Calculated properties

The reaction O-H* + Hf(NMe2)4 → O-Hf(NMe2)3* + HNMe2 (Hf(NMe2)4 = tetrakis(dimethylamido)hafnium) at a full inhibitor layer of acetic acid (bound by AcOH + OH* → C2H3O2* + H2O; 3.4 per nm²) on amorphous SiO$_2$ with 4.1×10¹⁴ OH/cm² (in-plane cell area 1.45 nm², pressure of the gas 10 Pa) was studied in transition-state theory on optB88-vdW//r2SCAN+rVV10 (remark: not checked against measurements; from a constrained structure, not a true saddle; one patch of a glass that a learned potential made; the slab has a lower form; with estimated vibrations), where its log10 k$_{fwd}$ (k$_{fwd}$ in s⁻¹, adsorbed reactant) at 250 °C equals 2.1.